Computed values

Compound	System	Functional	d_min(Cl-Ru) [Å]	Bader charge of the Cl solute [e]	Grain boundary expansion relative to the clean boundary, measured along the boundary normal [Å]
Cl at the (11-21)[1-100] symmetric tilt grain boundary in hcp Ru	substituting for Ru, 2.39 solute atoms per nm²	DFT (r2SCAN)	2.30	-0.50	0.02